Calculated properties

transition-state theory with Eckart tunneling on PBE0-D3(BJ)//ωB97X-D3(BJ) predicts that the gas-phase reaction of Rh(CH2CHCH2)(CO)2 with Si2H6 giving the oxidative-addition product Rh(CH2CHCH2)(SiH3)2(CO)2 (remark: the same calculation in ωB97M-V missed its lab check on rates; may be far slower at low pressure) has a decadic logarithm of the reaction rate constant in cm³ per molecule per second at 100 °C in the high-pressure limit of -19.0, a decadic logarithm of the reaction rate constant in cm³ per molecule per second at 200 °C in the high-pressure limit of -18.1, a decadic logarithm of the reaction rate constant in cm³ per molecule per second at 300 °C in the high-pressure limit of -17.5 and a decadic logarithm of the reaction rate constant in cm³ per molecule per second at 400 °C in the high-pressure limit of -17.1. DFT (r2SCAN) gives polar o-Hf0.5Zr0.5O2 with 6.25% of the cations replaced by Sc and 1.56% of the O sites left vacant as compensation (Hf15Zr15Sc2O63 SQS (one configuration), (001) film, in-plane strain -3% biaxial, single domain, long axis labelled 1, polarization axis labelled 3 with its sense taken from the fluorite parent) (remark: not checked against measurements) a C11 of 457 GPa, a C22 of 404 GPa, a C33 of 438 GPa, a C23 of 164 GPa, a C13 of 144 GPa and a C12 of 217 GPa. HSE06 on r2SCAN geometries predicts that a single interstitial Na atom in a-WO3 (Fermi level at the middle of the band gap) (remark: not checked against measurements; a learned potential made the glass) has a charge state with the lowest formation energy of 1 e. DFT (r2SCAN) gives diffusion of interstitial N in monoclinic zirconium oxide (path: the lowest for long-range travel within one plane, charge +3) (remark: not checked against measurements) a minimum eigenvalue of ΔPij = Pij(saddle) − ⟨Pij(ground state)⟩, averaged over orientations, P being the elastic dipole tensor (positive for expansion) of 0.7 eV, a middle eigenvalue of ΔP = P_saddle − ⟨P_ground state⟩, with ⟨ ⟩ the average over orientations (positive for lattice expansion) of 6.0 eV and a max. principal value of the migration dipole tensor, transition state minus orientational average of the ground state (> 0 for expansion) of 14.6 eV. hybrid DFT (HSE06) predicts that the (H_i–As_Si) defect complex in alpha-quartz silicon dioxide (spin-polarized, total moment 1 μB at charge state +1 and 0 μB at charge state 0, not the lowest-energy structure but a metastable one at charge state +1) (remark: it has rearranged away from the named sites; one charge is never the lowest (negative U); from an extrapolated curve; such barriers missed their lab check, and real ones can be far lower) has a classical thermal barrier for hole capture from the 1D configuration-coordinate model, starting charge state 0 of 0.01 eV. r2SCAN-D4/SMD//B3LYP-D4 gives F⁻-induced Si–N bond scission in SiF3-NHSiH3 (a cluster representing silicon nitride) in water (1 further explicit water, etchant at 1 mol/L, associative path) (remark: this method missed its lab check; with so few waters the separated reactants lie too high, so the etchant seems too reactive) a relative Gibbs energy of the post-reaction complex (25 °C, separated reactants as zero) of -96.1 kJ mol⁻¹. LC-ωPBE-D3(BJ)/SMD//B3LYP-D4 gives the aqueous cleavage of the Ge-Ge bond of GeHF2-GeH3 (a cluster model of germanium) by HF2⁻ (3 further explicit waters, etchant at 1 mol/L, associative path) (remark: this method missed its lab check; the change with temperature is unreliable; B3LYP-D4 and ωB97M-V disagree, so the saddle may be misplaced; ωB97M-V's barriers for Ge and SiGe are far above those from measured etch rates) a base-10 logarithm of the per-bond Eyring rate in s⁻¹ at 80 °C and an etchant concentration of 1 mol L⁻¹ of -11.5. ωB97X-D3(BJ) predicts that gaseous Ga(MeCp)⁺ (doublet, cation of: (methylcyclopentadienyl)gallium) has a zero-point energy correction of 2.984 eV. harmonic transition-state theory on r2SCAN+rVV10//rev-vdW-DF2 predicts that the dissociation of C2H5* into C2H4* and H* on the Al-terminated θ-CuAl2(001) surface precovered with 10.9 N atoms/nm² (A = 1.46 nm²) (remark: the same calculation in rev-vdW-DF2 missed its lab check on clean surfaces' barriers; the surface itself rearranges; may include a further rebuilding of the surface) has a log10 of the forward rate coefficient in s⁻¹ at 200 °C of -3.3, a log10 of the forward rate coefficient in s⁻¹ at 300 °C of -0.6, a log10 of the forward rate coefficient in s⁻¹ at 400 °C of 1.4 and a log10 kb (s⁻¹ per site, unit coverages) at 300 °C of 9.8. LAK ΔSCF on r2SCAN geometries gives an In atom (with a share of the trapped electrons; neighbours O at 2.17, 2.20, 2.26 and 2.28 Å; nearest metal In at 3.18 Å; 5.02 Å from the defect) at interstitial H (charge -1; as a hydroxyl; nearest metals Zn at 2.5 Å, In at 2.7 Å, In at 2.7 Å, In at 2.9 Å and Ga at 3.1 Å) in amorphous In-Ga-Zn oxide (In:Ga:Zn = 4:2:3) (remark: not checked against measurements; a learned potential made the glass; it may ionize in a larger cell; metals trap two of the electrons, and in HSE06 such forms are almost never as stable as charge +1; without the cell's charged background, about 0.2 eV higher per unit of positive charge) a core-electron binding energy shift ΔCEBE of In 3d from the In mean in the defect-free film of -0.37 eV. scalar-relativistic ωB97M-V gives a neutral Ne atom interacting with a neutral V atom in vacuum (lowest-energy spin-unrestricted solution found) (remark: unlike r2SCAN's) a number of spin-up minus spin-down electrons with the atoms 1.3 Å apart of 3, a number of spin-up minus spin-down electrons with the atoms 1.4 Å apart of 3, a number of spin-up minus spin-down electrons with the atoms 1.5 Å apart of 3, a number of spin-up minus spin-down electrons with the atoms 1.6 Å apart of 3, a number of spin-up minus spin-down electrons with the atoms 1.8 Å apart of 3 and a number of spin-up minus spin-down electrons with the atoms 2 Å apart of 3. scalar-relativistic Hartree-Fock predicts that a neutral Mn atom interacting with a neutral Ge atom in vacuum (lowest-energy state found, zero impact parameter, as a function of c.m. collision energy) (remark: not checked against measurements) has a distance of closest approach at 1 eV of 2.024 Å, a distance of closest approach at 3 eV of 1.865 Å, a distance of closest approach at 10 eV of 1.595 Å, a distance of closest approach at 30 eV of 1.301 Å, a distance of closest approach at 100 eV of 1.018 Å and a distance of closest approach at 300 eV of 0.773 Å. rev-vdW-DF2 on r2SCAN+rVV10 geometries predicts that the reaction Si-CH3 + NH3 → Si-NH2 + CH4 of one molecule with one Si-CH3 bond in low-k organosilicate glass (SiCOH) with a 1:1 CH3:Si ratio (Si22C22O33H66 supercell) (site-averaged over 2 representative bonds) (remark: barely checked against measurements; the glass is a bond-switching model; probably about 0.2 eV too low, to judge by coupled cluster on molecules; the molecule may have easier ways to react) has an ETS (vs. free gas + empty glass) of 2.26 eV. r2SCAN+rVV10 gives thiophene adsorbed on fluorinated monoclinic HfO2(-111), with 18.3 F per nm² (not dissociated, surface concentration 0.76E14 cm-2) (remark: the surface is metastable, as it has a lower form; a bond of the surface opens) a Q_Bader(adsorbate), net of 0.10 e and an adsorbate-induced shift of the vacuum level of -0.29 eV. rev-vdW-DF2 gives the reaction vtms* → Si(CH3)2(CHCH2)* + CH3* on Cu(111) (vtms: vinyltrimethylsilane, SiC5H12) a stretched Si-C bond length in the TS geometry (bond breaking) of 2.25 Å, an imaginary frequency of the transition state (magnitude, rigid slab) of 177 cm-1, a net atomic Bader charges summed over the adsorbate in the transition state of -0.15 e and a ZPE correction to the forward barrier of -0.03 eV. HSE06 on r2SCAN geometries predicts that an O atom (bonded to 4 In; 3.57 Å from the defect) at interstitial H (charge -1; as H on metal; nearest metals In at 1.9 Å, In at 2.3 Å, Zn at 2.6 Å, Zn at 2.9 Å and In at 3.2 Å) in amorphous In-Zn-O with In:Zn = 5:1 (remark: such values missed their lab check; a learned potential made the glass; usually not the lowest form at this charge) has a ¹⁷O quadrupolar coupling constant C_Q of -2.51 MHz. ωB97M-V//r2SCAN+rVV10 gives the reaction MoO2Cl2 → MoO2Cl* + Cl* on hydroxyl-covered wurtzite ZnO(0001) (bridging OH coverage 5.6 nm⁻²) (supercell area of 1.08 nm²) (remark: not checked against measurements; other bonds change too; the polar slab has an unscreened field) a reaction energy before product desorption, relative to the separated reactants of -3.52 eV. r2SCAN+rVV10 gives the reaction AsH* → As* + H* (decomposition of an adsorbed fragment; the group's H moves to a surface Si atom that is two bonds from its site) bridging the two atoms of one dimer (Si and Si) on Si(001) 2×1 surface without co-adsorbates (surface supercell of 2.36 nm²) (remark: this method missed its lab check on barriers; a spin crossing wasn't calculated; its electronic state is in doubt; the path was followed in a higher electronic state) a ΔE‡_rev of 1.03 eV. binary-encounter-Bethe (BEB) theory on Hartree-Fock orbitals with an ωB97M-V threshold predicts that gaseous SI2 (name: sulfur diiodide) (remark: not checked against measurements) has a maximum total electron ionization cross section σ_max of 13.8 Å² and an electron kinetic energy at the ionisation cross-section peak (E_peak) of 56 eV. DFT (r2SCAN) predicts that hcp Ru(0001) capped with a thin melt-quenched TaN layer (layer areal density 43 atoms/nm², average of 2 samples, 101 Å² in-plane cell) (remark: a learned potential made the layer) has a mean length of the Ru–N bonds joining the added atoms to the substrate of 2.21 Å and a mean length of the Ru–Ta bonds joining the added atoms to the substrate of 2.87 Å. optB88-vdW//rev-vdW-DF2 gives CO adsorbate on the silicon-terminated (112) face of tetragonal-phase MoSi2 (remark: the same calculation in rev-vdW-DF2 missed its lab check) an adsorbate binding energy (negative = attractive) of -0.73 eV and a formation energy referenced to gas-phase CH4, H2O and H2 of 1.90 eV. r2SCAN+rVV10 gives a surface N atom (bonded to H and Al, and to Al of the adsorbate; accepting an H bond from N; 0.2 Å below the adsorbate-free surface's top heavy atom) beside the adsorbed product of the step N-H* + N-AlMe2* → (N)2AlMe* + CH4 (earlier: AlMe3 monomer binds at N-H and loses Me as CH4) on AlN(10-10), with one NH2 on each top Al and one H on each top N (coverage 1.08 per nm²) (remark: the product may have lower forms) a N–H bond length of 1.02 Å, a N–Al bond length of 1.85 Å, a surface–adsorbate N–Al bond length of 1.91 Å and a H···acceptor distance of the hydrogen bond accepted from N of 1.93 Å. rev-vdW-DF2 gives BF* on Mo(110) an adsorbate net charge from Bader charge analysis of -0.51 e, a Δφ on adsorption at 1.12 nm² per adsorbate of 0.27 eV and a harmonic ν_max of the adsorbate of 1191 cm-1. LC-ωPBE-D3(BJ)/SMD//B3LYP-D4 gives the cleavage of the Ge–O bond by HCl in water for the GeCl(OH)2-OGeH3 cluster model of GeO2 (3 additional explicit water molecules, 1 M preassociated etchant, associative pathway) (remark: this method missed its lab check; the change with temperature is unreliable) a log10 of the reaction rate per bond in 1/s from the Eyring equation at 80 °C with the preassociated etchant complex at 1 M of 5.7.